First-principles data

LDA run on GaIn3P3Sb (010) [No. 38], film 20.9 angstroms in thickness (remark: doubtful: it includes the strain energy of another functional's geometry) finished: surface energy = 0.81 J/m2